First-principles data

gaseous AlMe(OSiMe3), name: methyl(trimethylsiloxo)aluminium by ωB97M-V//ωB97X-D3(BJ) → proportion of Al 3s character in the vertically ionised molecular orbital 37 %, proportion of Al 3p character in the vertically ionised molecular orbital 29 %, proportion of C 2p character in the vertically ionised molecular orbital 13 %, proportion of O 2p character in the vertically ionised molecular orbital 7 %, fraction of the vertically ionized orbital outside the occupied free-atom shells 7 %, RMS radius of the orbital vacated by vertical ionization 1.9 Å
gaseous AlCl2(AsH3), name: (arsine)dichloroaluminium by ωB97M-V//ωB97X-D3(BJ) → proportion of Al 3s character in the vertically ionised molecular orbital 39 %, proportion of Al 3p character in the vertically ionised molecular orbital 26 %, proportion of Cl 3p character in the vertically ionised molecular orbital 19 %, fraction of the vertically ionized orbital outside the occupied free-atom shells 7 %, RMS radius of the orbital vacated by vertical ionization 2.0 Å
gaseous AlFBr, name: bromofluoroaluminium by ωB97M-V//ωB97X-D3(BJ) → proportion of Al 3s character in the vertically ionised molecular orbital 51 %, proportion of Br 4p character in the vertically ionised molecular orbital 19 %, proportion of Al 3p character in the vertically ionised molecular orbital 18 %, proportion of F 2p character in the vertically ionised molecular orbital 6 %, fraction of the vertically ionized orbital outside the occupied free-atom shells 6 %, RMS radius of the orbital vacated by vertical ionization 1.8 Å
gaseous AlFI, name: fluoroiodoaluminium by ωB97M-V//ωB97X-D3(BJ) → proportion of Al 3s character in the vertically ionised molecular orbital 45 %, proportion of I 5p character in the vertically ionised molecular orbital 24 %, proportion of Al 3p character in the vertically ionised molecular orbital 19 %, proportion of F 2p character in the vertically ionised molecular orbital 5 %, fraction of the vertically ionized orbital outside the occupied free-atom shells 6 %, RMS radius of the orbital vacated by vertical ionization 2.0 Å